Relaxed structures from a DFT study of Fe on Ge's site at the 90° Shockley partial in Ge (Fd-3m)

They can include metastable forms and reference structures, such as a clean host or a free molecule. Learned potentials proposed many of the starting structures, and made any amorphous part.

The defect in the dipole's cell (FeGe575, net moment 4 μB), relaxed in r2SCAN:
576
Lattice="19.6782 -19.7375 0.0104 21.9969 19.7375 -0.0297 0 0 16.0607" pbc="T T T"
Ge 20.505 -16.854 0.013
Ge 22.788 -16.018 0.012
Ge 15.725 -13.575 0.02
Ge 22.692 -13.558 0.009
Ge 18.043 -12.743 0.013
Ge 24.972 -12.693 0.006
Ge 11.004 -10.297 0.013
Ge 18.016 -10.273 0.009
Ge 24.945 -10.249 0.003
Ge 20.338 -9.453 0.006
Ge 20.37 -6.988 0.007
Ge 27.267 -6.99 -0.005
Ge 15.729 -6.16 0.001
Ge 22.694 -6.164 0.003
Ge 29.575 -6.187 0.016
Ge 8.614 -6.145 0.009
Ge 15.832 -3.69 0.003
Ge 22.801 -3.701 0.004
Ge 29.612 -3.742 0.027
Ge 3.832 -2.878 0.02
Ge 18.203 -2.879 0.001
Ge 25.131 -2.877 -0.005
Ge 18.52 -0.426 0.009
Ge 1.13 0.414 0.029
Ge 20.853 0.417 -0.011
Ge 7.674 2.919 -0.005
Ge 21.152 2.871 0.001
Ge 14.358 3.021 0.016
Ge 23.498 3.7 -0.001
Ge 16.661 3.766 0.003
Ge 30.663 6.073 0.021
Ge 16.723 6.203 0.007
Ge 23.613 6.163 -0.001
Ge 33.012 6.937 0.017
Ge 19.029 7.006 -0.001
Ge 25.956 6.97 0.002
Ge 25.987 9.441 -0.002
Ge 12.158 9.461 -0.013
Ge 19.05 9.456 0.001
Ge 14.459 10.258 0.023
Ge 21.355 10.28 -0.007
Ge 28.32 10.256 0.011
Ge 21.318 12.739 -0.01
Ge 28.292 12.735 -0.005
Ge 16.722 13.509 -0.016
Ge 23.624 13.562 -0.011
Ge 23.525 16.024 -0.014
Ge 18.9 16.828 -0.017
Ge 3.495 -0.414 0.08
Ge 7.951 0.45 0.071
Ge 35.525 2.822 0.075
Ge 30.614 3.564 0.078
Ge 14.433 12.691 0.056
Ge 31.92 -2.968 0.154
Ge 13.925 0.643 0.275
Ge 32.484 -0.626 0.696
Ge 11.604 0.65 1.304
Ge 34.813 -0.615 1.724
Ge 11.043 3.003 1.842
Ge 12.197 -6.085 1.943
Ge 12.233 -3.579 1.875
Ge 24.336 0.405 1.938
Ge 8.717 7.07 1.938
Ge 17.041 -16.85 2.016
Ge 19.339 -16.019 2.022
Ge 19.228 -13.559 2.016
Ge 26.123 -13.524 1.998
Ge 14.481 -12.792 2.017
Ge 21.532 -12.734 2.013
Ge 14.504 -10.297 2.009
Ge 21.498 -10.275 2.01
Ge 28.376 -10.245 1.982
Ge 16.838 -9.462 2.018
Ge 30.691 -9.489 2.002
Ge 9.84 -9.437 2.025
Ge 23.801 -9.441 2.011
Ge 30.683 -7.07 2.008
Ge 16.874 -6.982 2.021
Ge 23.829 -6.988 2.01
Ge 9.843 -6.928 2.012
Ge 19.217 -6.169 2.016
Ge 26.138 -6.172 2.003
Ge 5.036 -3.69 2.034
Ge 19.325 -3.701 2.021
Ge 26.228 -3.72 2.005
Ge 35.222 -3.007 2.008
Ge 21.673 -2.875 2.009
Ge 28.537 -2.919 2.041
Ge 7.357 -2.827 2.043
Ge 14.676 -2.817 1.988
Ge 28.791 -0.464 1.961
Ge 21.965 -0.419 1.99
Ge 17.49 0.423 2.039
Ge 39.372 0.42 1.983
Ge 4.266 2.888 2.014
Ge 17.718 2.881 2.016
Ge 24.656 2.86 1.994
Fe 34.119 3.513 1.98
Ge 27.049 3.64 1.989
Ge 20.04 3.704 2.011
Ge 6.511 3.77 1.98
Ge 13.273 3.899 1.997
Ge 34.169 5.992 1.997
Ge 27.134 6.124 1.997
Ge 20.148 6.163 2.007
Ge 13.299 6.306 2.011
Ge 29.498 6.913 2.038
Ge 15.61 7.036 2.014
Ge 22.469 6.992 2.005
Ge 29.511 9.419 2.015
Ge 15.612 9.465 2.026
Ge 22.503 9.455 2.005
Ge 17.907 10.281 2.008
Ge 24.826 10.276 2.003
Ge 17.867 12.727 2.006
Ge 24.798 12.745 2
Ge 20.157 13.553 2
Ge 27.119 13.578 2.003
Ge 20.054 16.005 1.991
Ge 22.335 16.846 1.991
Ge 22.018 19.31 2
Ge 32.971 -6.273 2.101
Ge 15.177 -0.384 2.086
Ge 4.671 0.434 2.087
Ge 31.756 2.734 2.126
Ge 32.955 -3.849 2.159
Ge 7.085 -0.356 2.196
Ge 31.062 0.362 2.41
Ge 11.741 -0.357 3.607
Ge 35.778 0.382 3.827
Ge 11.13 -2.766 3.91
Ge 38.177 -0.438 3.933
Ge 27.654 0.38 3.939
Ge 35.481 2.859 3.908
Ge 9.889 3.856 3.863
Ge 9.872 6.28 3.922
Ge 20.513 -16.85 4.029
Ge 22.794 -16.011 4.031
Ge 15.72 -13.589 4.01
Ge 22.687 -13.558 4.022
Ge 18.04 -12.754 4.021
Ge 24.976 -12.728 4.016
Ge 11.002 -10.304 4.03
Ge 18.017 -10.285 4.019
Ge 24.936 -10.282 4.015
Ge 20.338 -9.462 4.018
Ge 27.23 -9.464 3.998
Ge 13.331 -9.432 4.007
Ge 20.372 -6.998 4.018
Ge 27.232 -7.036 4.009
Ge 13.349 -6.927 3.986
Ge 29.543 -6.304 4.013
Ge 22.691 -6.168 4.016
Ge 8.683 -6.057 4.031
Ge 15.71 -6.132 4.026
Ge 29.568 -3.898 4.026
Ge 36.333 -3.769 4.039
Ge 22.797 -3.709 4.013
Ge 15.787 -3.649 4.035
Ge 8.67 -3.535 4.024
Ge 3.803 -2.888 4.031
Ge 18.18 -2.864 4.029
Ge 25.118 -2.886 4.008
Ge 3.477 -0.423 4.036
Ge 25.344 -0.428 3.986
Ge 1.151 0.423 4.01
Ge 20.871 0.415 4.034
Ge 28.15 2.812 4.043
Ge 14.294 2.91 3.982
Ge 21.164 2.871 4.015
Ge 7.622 3.018 4.014
Ge 16.606 3.712 4.018
Ge 23.512 3.696 4.003
Ge 37.809 3.674 3.996
Ge 16.7 6.167 4.021
Ge 23.625 6.165 4.007
Ge 33.008 6.926 3.986
Ge 19.011 6.983 4.013
Ge 25.971 6.976 4.001
Ge 12.161 7.074 4.015
Ge 19.039 9.437 4.012
Ge 12.152 9.494 4.021
Ge 26.006 9.457 4.005
Ge 14.467 10.248 4.041
Ge 21.344 10.268 4.012
Ge 28.345 10.29 4.012
Ge 21.309 12.727 4.009
Ge 28.34 12.788 4.005
Ge 16.721 13.525 4.024
Ge 23.613 13.551 4.005
Ge 23.505 16.01 3.999
Ge 18.904 16.846 3.996
Ge 18.499 -0.41 4.087
Ge 14.034 0.447 4.064
Ge 30.589 3.551 4.121
Ge 30.655 6.064 4.074
Ge 14.448 12.671 4.074
Ge 31.797 -2.999 4.18
Ge 8.05 0.629 4.299
Ge 31.231 -0.645 4.709
Ge 10.36 0.64 5.341
Ge 28.914 -0.644 5.748
Ge 34.894 -0.439 5.941
Ge 39.355 0.408 5.938
Ge 10.923 2.983 5.871
Ge 17.026 -16.863 6.032
Ge 19.327 -16.029 6.037
Ge 19.22 -13.567 6.032
Ge 26.122 -13.508 6.038
Ge 14.546 -12.75 6.02
Ge 21.525 -12.744 6.031
Ge 14.522 -10.27 6.011
Ge 21.488 -10.284 6.029
Ge 28.384 -10.255 6.001
Ge 16.854 -9.451 6.024
Ge 23.792 -9.458 6.022
Ge 30.685 -9.457 6.037
Ge 9.837 -9.444 6.038
Ge 16.887 -6.98 6.022
Ge 23.813 -7.009 6.025
Ge 30.679 -7.035 6.044
Ge 9.842 -6.939 6.036
Ge 19.227 -6.169 6.024
Ge 26.118 -6.204 6.017
Ge 12.191 -6.093 6.01
Ge 26.179 -3.767 6.02
Ge 5.018 -3.711 6.028
Ge 19.339 -3.706 6.025
Ge 12.22 -3.589 5.985
Ge 28.481 -3.021 6.007
Ge 21.685 -2.875 6.023
Ge 35.171 -2.912 6.022
Ge 7.32 -2.822 6.02
Ge 21.982 -0.422 6.036
Ge 24.314 0.42 6.016
Ge 4.271 2.901 6.028
Ge 17.705 2.874 6.029
Ge 24.628 2.875 6.026
Ge 13.233 3.745 5.998
Ge 20.036 3.696 6.02
Ge 26.998 3.683 6.024
Ge 34.329 3.657 5.996
Ge 6.523 3.794 6.043
Ge 34.221 6.135 6.003
Ge 13.268 6.191 6.007
Ge 20.146 6.16 6.021
Ge 27.114 6.153 6.021
Ge 8.732 7.05 5.957
Ge 15.575 6.992 6.029
Ge 22.471 6.981 6.016
Ge 29.472 6.953 6.044
Ge 15.595 9.433 6.045
Ge 22.503 9.446 6.017
Ge 29.5 9.444 6.028
Ge 17.898 10.248 6.02
Ge 24.826 10.263 6.014
Ge 17.87 12.692 6.016
Ge 24.793 12.731 6.01
Ge 20.152 13.555 6.014
Ge 27.111 13.559 6.011
Ge 20.058 16.014 6.008
Ge 22.342 16.85 6.008
Ge 22.04 19.319 5.982
Ge 32.98 -6.261 6.087
Ge 32.953 -3.838 6.139
Ge 14.631 -2.816 6.068
Ge 6.805 -0.384 6.129
Ge 4.503 0.432 6.068
Ge 17.319 0.429 6.096
Ge 31.99 2.811 6.118
Ge 14.893 -0.347 6.203
Ge 32.612 0.397 6.423
Ge 10.229 -0.389 7.62
Ge 10.852 -2.803 7.917
Ge 27.947 0.345 7.851
Ge 36.039 0.384 7.921
Ge 9.892 3.843 7.911
Ge 20.507 -16.854 8.045
Ge 22.79 -16.017 8.044
Ge 15.728 -13.566 8.037
Ge 22.693 -13.558 8.039
Ge 18.048 -12.74 8.042
Ge 24.973 -12.692 8.037
Ge 11.006 -10.301 8.046
Ge 18.016 -10.271 8.038
Ge 24.945 -10.248 8.033
Ge 13.342 -9.459 8.022
Ge 20.338 -9.452 8.037
Ge 27.248 -9.43 8.009
Ge 13.375 -6.97 8.001
Ge 20.371 -6.987 8.038
Ge 27.268 -6.99 8.025
Ge 15.728 -6.162 8.032
Ge 22.695 -6.163 8.034
Ge 29.575 -6.188 8.047
Ge 8.614 -6.145 8.04
Ge 36.32 -3.79 8.006
Ge 8.529 -3.668 8.029
Ge 15.831 -3.691 8.034
Ge 22.803 -3.7 8.035
Ge 18.203 -2.88 8.032
Ge 25.135 -2.876 8.026
Ge 18.519 -0.426 8.041
Ge 25.521 -0.431 7.959
Ge 38.343 -0.434 7.981
Ge 20.853 0.416 8.021
Ge 28.21 2.814 7.985
Ge 35.519 2.821 8.025
Ge 7.675 2.919 8.025
Ge 21.15 2.87 8.034
Ge 14.358 3.021 8.047
Ge 23.495 3.7 8.033
Ge 37.825 3.704 8.021
Ge 16.66 3.766 8.034
Ge 30.651 6.085 8.042
Ge 16.723 6.203 8.037
Ge 23.613 6.163 8.03
Ge 9.865 6.266 7.966
Ge 33 6.929 8.015
Ge 12.165 7.04 8.009
Ge 19.029 7.007 8.029
Ge 25.956 6.971 8.031
Ge 25.986 9.441 8.029
Ge 12.159 9.462 8.017
Ge 19.05 9.456 8.032
Ge 21.355 10.28 8.024
Ge 28.32 10.255 8.039
Ge 21.318 12.739 8.021
Ge 28.293 12.735 8.026
Ge 16.722 13.511 8.013
Ge 23.624 13.562 8.019
Ge 23.525 16.024 8.017
Ge 18.896 16.835 8.013
Ge 29.61 -3.742 8.055
Ge 3.832 -2.878 8.051
Ge 3.497 -0.413 8.112
Ge 1.132 0.415 8.061
Ge 7.952 0.45 8.102
Ge 30.627 3.581 8.062
Ge 14.46 10.258 8.053
Ge 14.433 12.692 8.086
Ge 31.921 -2.978 8.181
Ge 13.925 0.643 8.305
Ge 32.484 -0.634 8.705
Ge 11.604 0.65 9.335
Ge 34.795 -0.628 9.752
Ge 12.233 -3.58 9.906
Ge 11.043 3.003 9.872
Ge 17.042 -16.853 10.05
Ge 19.23 -13.557 10.047
Ge 26.124 -13.524 10.029
Ge 14.502 -12.801 10.048
Ge 21.533 -12.733 10.044
Ge 14.497 -10.302 10.04
Ge 21.499 -10.273 10.041
Ge 28.377 -10.245 10.013
Ge 16.836 -9.467 10.049
Ge 30.691 -9.49 10.033
Ge 23.803 -9.438 10.042
Ge 30.683 -7.071 10.039
Ge 23.832 -6.985 10.041
Ge 9.844 -6.93 10.043
Ge 19.216 -6.172 10.047
Ge 26.142 -6.167 10.033
Ge 12.197 -6.086 9.973
Ge 26.236 -3.712 10.036
Ge 35.221 -3.017 10.037
Ge 21.673 -2.876 10.04
Ge 14.676 -2.817 10.018
Ge 21.967 -0.419 10.021
Ge 28.809 -0.446 9.991
Ge 24.339 0.406 9.968
Ge 39.367 0.419 10.015
Ge 4.269 2.888 10.043
Ge 17.716 2.881 10.046
Ge 24.66 2.86 10.025
Ge 34.171 3.527 10.029
Ge 27.056 3.643 10.02
Ge 20.037 3.704 10.041
Ge 6.513 3.771 10.01
Ge 13.272 3.899 10.028
Ge 27.132 6.125 10.028
Ge 34.156 6.05 10.024
Ge 20.148 6.163 10.038
Ge 13.299 6.305 10.042
Ge 15.61 7.037 10.045
Ge 22.469 6.992 10.036
Ge 8.717 7.07 9.969
Ge 29.509 9.422 10.045
Ge 22.503 9.456 10.035
Ge 17.906 10.282 10.038
Ge 24.825 10.277 10.033
Ge 17.866 12.728 10.036
Ge 24.798 12.745 10.031
Ge 20.155 13.555 10.03
Ge 27.119 13.577 10.033
Ge 20.052 16.007 10.021
Ge 22.333 16.847 10.021
Ge 22.017 19.31 10.03
Ge 19.34 -16.016 10.052
Ge 9.84 -9.441 10.056
Ge 16.871 -6.986 10.052
Ge 32.971 -6.275 10.131
Ge 5.036 -3.69 10.064
Ge 19.325 -3.702 10.051
Ge 28.549 -2.908 10.072
Ge 7.357 -2.826 10.073
Ge 15.176 -0.385 10.116
Ge 4.673 0.435 10.118
Ge 17.489 0.423 10.07
Ge 31.709 2.767 10.146
Ge 29.495 6.917 10.069
Ge 15.612 9.465 10.056
Ge 32.953 -3.851 10.192
Ge 7.086 -0.355 10.226
Ge 31.104 0.356 10.447
Ge 11.741 -0.357 11.638
Ge 11.129 -2.766 11.94
Ge 35.76 0.356 11.857
Ge 9.889 3.856 11.893
Ge 24.977 -12.727 12.046
Ge 24.937 -10.281 12.045
Ge 20.338 -9.462 12.049
Ge 27.231 -9.463 12.028
Ge 13.333 -9.434 12.041
Ge 20.373 -6.998 12.049
Ge 27.234 -7.034 12.04
Ge 13.349 -6.928 12.016
Ge 29.544 -6.301 12.043
Ge 22.693 -6.166 12.046
Ge 22.8 -3.708 12.043
Ge 25.122 -2.883 12.039
Ge 25.351 -0.425 12.015
Ge 38.175 -0.437 11.965
Ge 1.152 0.423 12.039
Ge 27.666 0.383 11.97
Ge 35.481 2.826 12.015
Ge 14.293 2.909 12.013
Ge 21.163 2.871 12.044
Ge 7.623 3.018 12.045
Ge 16.605 3.712 12.049
Ge 23.511 3.697 12.031
Ge 37.808 3.68 12.019
Ge 23.625 6.165 12.037
Ge 9.873 6.28 11.953
Ge 19.01 6.984 12.043
Ge 25.972 6.976 12.034
Ge 12.161 7.074 12.046
Ge 19.039 9.437 12.041
Ge 26.005 9.457 12.035
Ge 21.343 10.269 12.042
Ge 28.344 10.289 12.045
Ge 21.309 12.727 12.038
Ge 28.34 12.788 12.036
Ge 23.612 13.551 12.035
Ge 23.505 16.01 12.028
Ge 18.902 16.848 12.027
Ge 20.517 -16.85 12.057
Ge 22.796 -16.01 12.059
Ge 15.721 -13.586 12.054
Ge 22.688 -13.557 12.052
Ge 18.042 -12.754 12.053
Ge 11.005 -10.309 12.06
Ge 18.017 -10.285 12.051
Ge 8.683 -6.057 12.06
Ge 15.71 -6.133 12.057
Ge 29.571 -3.896 12.058
Ge 36.332 -3.769 12.073
Ge 15.786 -3.651 12.065
Ge 8.67 -3.535 12.053
Ge 3.803 -2.889 12.061
Ge 18.18 -2.865 12.059
Ge 3.478 -0.424 12.065
Ge 18.499 -0.41 12.117
Ge 14.034 0.447 12.094
Ge 20.87 0.415 12.063
Ge 28.168 2.815 12.068
Ge 30.645 6.076 12.113
Ge 16.7 6.167 12.051
Ge 33.001 6.916 12.05
Ge 12.153 9.494 12.052
Ge 14.467 10.248 12.072
Ge 14.448 12.671 12.106
Ge 16.72 13.525 12.054
Ge 31.8 -2.997 12.215
Ge 30.617 3.572 12.192
Ge 8.05 0.629 12.33
Ge 31.242 -0.642 12.757
Ge 10.36 0.64 13.372
Ge 28.916 -0.641 13.784
Ge 10.923 2.983 13.902
Ge 14.522 -10.27 14.046
Ge 28.384 -10.255 14.031
Ge 26.119 -6.203 14.047
Ge 12.191 -6.093 14.039
Ge 12.22 -3.589 14.014
Ge 28.484 -3.019 14.039
Ge 7.32 -2.822 14.049
Ge 34.894 -0.449 13.984
Ge 24.315 0.421 14.043
Ge 39.355 0.407 13.971
Ge 24.631 2.874 14.05
Ge 13.232 3.745 14.029
Ge 20.036 3.697 14.049
Ge 27.001 3.682 14.049
Ge 13.268 6.191 14.038
Ge 8.732 7.049 13.987
Ge 22.47 6.981 14.046
Ge 22.503 9.446 14.046
Ge 24.826 10.263 14.045
Ge 17.87 12.692 14.047
Ge 24.793 12.731 14.04
Ge 20.152 13.554 14.043
Ge 27.111 13.559 14.042
Ge 20.059 16.013 14.038
Ge 22.343 16.849 14.037
Ge 22.041 19.318 14.009
Ge 17.029 -16.864 14.057
Ge 19.329 -16.029 14.06
Ge 19.219 -13.568 14.065
Ge 26.122 -13.508 14.069
Ge 14.546 -12.75 14.064
Ge 21.525 -12.743 14.062
Ge 21.489 -10.284 14.06
Ge 16.854 -9.451 14.056
Ge 23.792 -9.457 14.052
Ge 30.685 -9.457 14.068
Ge 9.837 -9.444 14.067
Ge 16.887 -6.98 14.053
Ge 23.814 -7.008 14.055
Ge 30.679 -7.036 14.075
Ge 9.842 -6.939 14.063
Ge 32.979 -6.261 14.119
Ge 19.227 -6.169 14.054
Ge 26.181 -3.766 14.051
Ge 5.018 -3.712 14.058
Ge 19.339 -3.706 14.054
Ge 21.685 -2.875 14.052
Ge 35.171 -2.917 14.059
Ge 14.631 -2.816 14.097
Ge 21.982 -0.422 14.063
Ge 4.502 0.432 14.097
Ge 17.318 0.429 14.126
Ge 4.271 2.901 14.057
Ge 17.704 2.874 14.059
Ge 34.339 3.655 14.088
Ge 6.522 3.793 14.072
Ge 34.223 6.133 14.06
Ge 20.145 6.16 14.05
Ge 27.116 6.152 14.053
Ge 15.575 6.991 14.059
Ge 29.474 6.953 14.093
Ge 15.595 9.433 14.076
Ge 29.5 9.444 14.061
Ge 17.898 10.248 14.05
Ge 32.952 -3.838 14.176
Ge 6.804 -0.384 14.158
Ge 14.893 -0.347 14.233
Ge 31.997 2.816 14.192
Ge 32.618 0.399 14.474
Ge 10.229 -0.389 15.65
Ge 10.853 -2.803 15.947
Ge 27.938 0.345 15.885
Ge 36.057 0.393 15.943
Ge 9.891 3.843 15.942
Ge 27.247 -9.431 16.039
Ge 13.375 -6.967 16.03
Ge 36.322 -3.793 16.042
Ge 25.516 -0.433 15.988
Ge 38.346 -0.444 16.013
Ge 28.202 2.813 16.012
Ge 37.825 3.689 16.037
Ge 9.865 6.266 15.996
Ge 12.164 7.04 16.04
Ge 13.341 -9.456 16.055
Ge 8.529 -3.668 16.058
